Calculated properties

- the reaction MoHCp(CO)3* → MoH(CO)3* + (Cp)* on Mo(110): harmonic transition-state theory on r2SCAN+rVV10//rev-vdW-DF2 (remark: the same calculation in rev-vdW-DF2 missed its lab check on barriers; it probably has a faster way to split; only an estimate, as no saddle converged; further bonds break past the saddle) log10(k_1/s⁻¹), forward step, T = 200 °C -13.9, log10(k_1/s⁻¹), forward step, T = 300 °C -9.3, log10(k_1/s⁻¹), forward step, T = 400 °C -6.0, log10 of the backward rate constant in site⁻¹ s⁻¹ at 300 °C and unit coverages -14.0, log10 of the probability of reaction per surface impingement from the gas at 300 °C 0.0
- gas-phase reaction (CH3)3CNH2 → CH3C(CH3)NH2 + CH3: a collision-limit estimate on PBE0-D3(BJ) with Lindemann falloff (remark: not checked against measurements) upper-limit log10 k (k in s⁻¹) at 300 °C with 100 Pa of N2 as bath gas -10.0
- single Cu adatom on a pseudomorphic Cu bilayer on the Co(0001) surface: RPBE (remark: not checked against measurements; the added element's arrangement is assumed) hopping barrier along the easiest diffusion direction 0.029 eV
- initially clean Ir(111) after adsorption of 15.7 H atoms per nm², removal of one surface atom as IrH(g), 0.76 nm² surface cell: r2SCAN+rVV10 (remark: not checked against measurements; an upper bound) removal energy at the easiest site found, with any ligands taken from the surface 7.50 eV
- cubic yttrium oxide in Ia-3, Zr_Y center, ground-state structure at each charge state q: HSE06 (remark: not checked against measurements) formation energy change ΔE_form at the VBM for defect charge -1 and a -1.5% hydrostatic change in cell volume -3 meV, formation energy change ΔE_form at the VBM for defect charge -1 and a +1.5% hydrostatic change in cell volume -7 meV, change in defect formation energy at -2% biaxial strain in the (001) plane, most favorable orientation, charge state -1, Fermi level at the VBM -30 meV, change in defect formation energy at +2% biaxial strain in the (001) plane, most favorable orientation, charge state -1, Fermi level at the VBM -85 meV, formation enthalpy change of the defect in charge state -1 with uniaxial loading along [110] to -1% strain, preferred orientation, Fermi energy at the valence-band edge -43 meV, formation enthalpy change of the defect in charge state -1 with uniaxial loading along [110] to +1% strain, preferred orientation, Fermi energy at the valence-band edge -45 meV
- Cu4O3 in Fddd: rev-vdW-DF2 (remark: not checked against measurements; open d shells are described poorly without a U) enthalpy of formation -0.58 eV atom⁻¹
- magnesium oxide (MgO), As_O center, charge state +1, 2 unpaired electrons, free-carrier scattering neglected: HSE06 (partly with r2SCAN force constants) + T-matrix and Boltzmann transport (remark: the same calculation in r2SCAN missed its lab check on dopants that give free carriers; the defect's scattering is probably a little low; leaves out scattering by the defect's spin or reorientation) threshold defect concentration (10% decrease in lattice thermal conductivity κ_lat, 300 K) 1.3e+19 cm^-3, threshold defect concentration (50% decrease in lattice thermal conductivity κ_lat, 300 K) 2e+20 cm^-3
- surface reaction AlH(CH3)Cl* → AlH(CH3)* + Cl* on the Al-terminated γ-TiAl(110) surface: rev-vdW-DF2 (remark: this method missed its lab check) E_a from the adsorbed reactant 0.22 eV, E_TS − E(gas-phase reactant) -1.56 eV
- Si(CH3)3Cl(ads) on clean Ru(0001), coverage 0.99 × 10¹⁴ cm⁻², molecular state: vdW-DF2 (remark: the same calculation in r2SCAN+rVV10 missed its lab check; at best metastable, as a reacted form is lower in r2SCAN+rVV10) adsorption energy E_ads (negative = exothermic) -0.49 eV
- amorphous AlF3, reaction Al(CH3)* + 2 F* → Al vacancy + AlF2(CH3)(g) at a top Al atom (originally bonded to 5 F), 1.39 nm² cell: r2SCAN+rVV10 (remark: not checked against measurements; one site of one small amorphous model) energy required for desorption of the etch product 4.20 eV
- amorphous InGaZnO_x (In/Ga/Zn molar ratio 2/2/1), H atom (neighbours In at 2.27 Å (which has 4 O), In at 2.35 Å (6 O); nearest O at 2.10 and 2.27 Å) with the most spin in its sphere at interstitial H (charge 0; as H on metal; nearest metals In at 2.3 Å, Ga at 2.3 Å, In at 2.4 Å, Ga at 2.4 Å and Ga at 2.9 Å): LAK on r2SCAN geometries (remark: a learned potential made the glass; this form is never the stable one in HSE06) A_iso(¹H) 1181 MHz, ¹H hyperfine coupling tensor principal component (smallest in magnitude) 1177 MHz, intermediate-magnitude principal value of the ¹H hyperfine tensor 1181 MHz, ¹H hyperfine interaction along the principal axis of strongest coupling 1186 MHz
- a-TiO2 slab with 4.1 surface OH per nm², tricarbonyl(trimethylenemethane)ruthenium adsorbed on a full inhibitor layer of butanethiol (bound by BuSH + OH* → C4H9S* + H2O; 2.7 per nm²), less one molecule per cell,, 1.46 nm² supercell: r2SCAN+rVV10 (remark: not checked against measurements; one patch of a glass that a learned potential made) energy of molecular adsorption, with negative values meaning bound -0.61 eV
- Pbca ZrO2 with 3.12% Ge cation-site substitution and 1.56% uncompensated O-site vacancies, σ = 0, single SQS configuration, Zr31GeO63: PBEsol (remark: not checked against measurements) ΔE relative to the polar Pca2_1 phase -5.2 meV per formula unit
- the gas-phase dissociative electron attachment e⁻ + RhFCl2 → RhFCl + Cl⁻: ωB97M-V//ωB97X-D3(BJ) (remark: not checked against measurements) thermochemical threshold E_th(0 K) -1.71 eV
- gas-phase reaction SiHCl3 → SiCl3 + H: a collision-limit estimate on ωB97M(2)//PBE0-D3(BJ) with Lindemann falloff (remark: not checked against measurements) upper-limit log10 k (k in s⁻¹) at 300 °C with 100 Pa of N2 as bath gas -19.6
- amorphous InGaZnO_x (In/Ga/Zn molar ratio 2/1/1), O atom (bonded to 2 In and 1 Ga; 3.59 Å from the defect) at an O vacancy (charge 0; the missing O was bonded to 4 In; nearest metals In at 1.9 Å, In at 2.2 Å, In at 2.6 Å, In at 2.7 Å and Zn at 3.2 Å): LAK on r2SCAN geometries (remark: such values missed their lab check; a learned potential made the glass) nuclear quadrupole coupling constant C_Q of ¹⁷O 5.37 MHz
- GaN(0001), with OH on three in four of the top Ga atoms and H2O on the rest, surface N atom (bonded to 4 Ga; 2.5 Å below the surface's top heavy atom; one of 12 alike): r2SCAN ΔSCF on r2SCAN+rVV10 geometries (remark: its lab check passed, but had no case like this; the slab has an unscreened polarization field; the surface is metastable, as it has a lower form) N 1s BE (vs. E_vac, one-point calibration to experiment) 402.23 eV, final-state term of ΔE_B(N 1s) relative to the substrate peak 0.19 eV
- one Mo atom adsorbed on two Ru monolayers grown pseudomorphically on Cu(111): PBEsol (remark: not checked against measurements; the adatom is partly embedded, or the surface buckles under it; probably depends on the cell's size; the added element's arrangement is assumed) hopping barrier along the easiest diffusion direction 0.783 eV, adatom–substrate atom exchange barrier 1.431 eV
- titanium nitride (TiN) in Fm-3m, Cl_i center, Cl kicks out one N and occupies its site, HCl and H2 partial pressures of 1 bar each, neglecting compound formation: r2SCAN+rVV10 on rescaled r2SCAN geometries (remark: not checked against measurements; the small cell strains the interstitial, raising its energy) log₁₀ solubility of Cl (Cl/host atomic ratio) at 100 °C -131.2, log₁₀ solubility of Cl (Cl/host atomic ratio) at 400 °C -74.7, log₁₀ solubility of Cl (Cl/host atomic ratio) at 800 °C -48.4
- a single Ir adatom on bare Ge(100), with buckled dimers (p(2×2)): PBEsol (remark: the same calculation in r2SCAN+rVV10 missed its lab check on metal adatoms; the adatom is metastable, as it's lower once it enters or rearranges the surface) adsorption energy relative to the free atom (negative = bound) -6.509 eV
- InGaZnO4 in a low-density amorphous state at 4.75 g/cm³, O atom (bonded to 2 In and 2 Zn; 3.31 Å from the defect) at interstitial H (charge +1; as a hydroxyl; nearest metals Zn at 2.4 Å, In at 2.5 Å, Zn at 2.8 Å, Zn at 2.9 Å and Ga at 3.2 Å): r²SCAN (remark: such values missed their lab check; a learned potential made the glass; includes a lasting rearrangement of the glass) nuclear quadrupole coupling constant C_Q of ¹⁷O -2.79 MHz, electric field gradient asymmetry parameter 0.73
- silicon (Si), As_Si center, ground-state structure at each charge state q: r²SCAN relaxation volume of the defect with charge +1, electron chemical potential at the VBM 2.5 Å3, ΔV_rel (q = +1, E_F = E_C) -0.4 Å3, linear strain dependence of the formation energy under in-plane biaxial tension on (001), defect charge +1, Fermi level pinned at the valence band edge -19 meV/%, dE^f/dε under [110] uniaxial tension, charge state +1, E_F = E_V -9 meV/%
- an extra Cu atom in densified amorphous SiO2, Fermi level at mid-gap: HSE06 on r2SCAN geometries (remark: not checked against measurements; the glass is a bond-switching model) thermodynamically stable charge state 1 e
- monoclinic HfO2 in P21/c, interstitial Ti, net spin 0 μB at charge +4 and 1 μB at charge +3: HISS mass-weighted displacement ΔQ between charge states +4 and +3 3.90 amu^½ Å, largest atom displacement on changing charge state, +4/+3 0.32 angstrom
- free-standing (001) slab of monoclinic (P21/c) ZrO2 with 6 cation layers, 27 Å² surface cell, 1 NH3 added to each of the top and bottom faces: r2SCAN+rVV10 (remark: the same calculation in HSE06 missed its lab check; sensitive to the arrangement of H; the k-mesh can miss a band edge) ionisation potential from the bulk valence band maximum averaged over the two faces 6.51 eV
- hydroxylated α-Al2O3(0001) (15.3 bridging OH/nm²), C atom (in CH3O3S, which has no bond to the surface; bonded to 3 H and S) of reacted MeSO3H (split into CH3O3S (with no bond to the surface) and H (on O)), coverage 0.73 × 10¹⁴ cm⁻²: PBEsol ΔSCF on r2SCAN+rVV10 geometries (remark: its lab check passed, but had no case like this; other products may be lower) C 1s BE (vs. E_vac of the adsorbate-free surface, one-point calibration to experiment) 290.04 eV
- an isolated pair of neutral Br and I atoms, lowest electronic state found, relative to the separate atoms: scalar-relativistic Hartree-Fock (remark: not checked against measurements) interatomic potential energy U(r) at r = 0.3 Å 10875.8 eV, interatomic potential energy U(r) at r = 0.35 Å 7430.8 eV, interatomic potential energy U(r) at r = 0.4 Å 5174.4 eV, interatomic potential energy U(r) at r = 0.45 Å 3660.3 eV, interatomic potential energy U(r) at r = 0.5 Å 2678.3 eV, interatomic potential energy U(r) at r = 0.6 Å 1544.3 eV
- Si40O70 model of amorphous SiOₓ with x = 1.75, one H2 molecule, at the bottleneck of one simulation cell, within a ring of 10 Si and 9 O, centered 2.15 Å from the nearest atom of the unperturbed glass, shortest contact H···O 2.30 Å: PBE0-D3(BJ) on r2SCAN+rVV10 geometries (remark: not checked against measurements; the glass is a bond-switching model) E_TS − E_gas for permeation (TS: highest point of the easiest path through the glass, gas: free-gas reference state) 0.35 eV, migration barrier from the lowest-energy site to the highest saddle point on the most favorable path through the glass 0.50 eV
- amorphous InGaZnO_x (In/Ga/Zn molar ratio 1/1/4), Zn atom (bonded to 4 O at 1.90 to 2.02 Å), defect-free, melt-quenched sample 1: r2SCAN with semicore states (remark: such values missed their lab check; a learned potential made the glass) C_Q(⁶⁷Zn) -18.7 MHz
- SiO2 (amorphous, dried, strained and exposed Si, free OH: 1.4/nm²), Al atom (bonded to 3 Cl, and to O of the surface) of intact adsorbed AlCl3, coverage 0.69 × 10¹⁴ cm⁻²: r2SCAN on r2SCAN+rVV10 geometries (remark: one small patch, and a learned potential made the glass; the surface is metastable, as it has a lower form; at best metastable, as a reacted form is lower) Bader atomic charge q(Al) in the electronic ground state 2.41 e, net Bader charge of the core-ionized aluminum atom, core-hole charge included 2.63 e, Bader electrons gained by the adsorbate upon core-hole creation (overestimates the charge transfer) 0.12
- MoS2 in the monolayer limit, one impact of a neutral 25 eV Ar atom, incident along the normal, on a line that passes 0.98 Å from S at the top and 1.12 Å from Mo 1.6 Å below the top, slab at 0 K, depths below the host's highest atom, negative above it: r2SCAN molecular dynamics (remark: one trajectory, not a mean) ΔE_pot(t = 1.2 fs) -0.02 eV, ΔE_pot(t = 7.1 fs) 0.09 eV, ΔE_pot(t = 13.1 fs) 1.02 eV, ΔE_pot(t = 19.3 fs) 4.88 eV, ΔE_pot(t = 26.6 fs) 10.95 eV, ΔE_pot(t = 39.6 fs) 17.08 eV
- wurtzite AlN with Zn on 6.25% of the cation sites and W on 2.08% of the cation sites, stress-free, one quasi-random Al44Zn3WN48 cell: r²SCAN longitudinal wave velocity along the c axis at constant electric displacement 10.12 km s⁻¹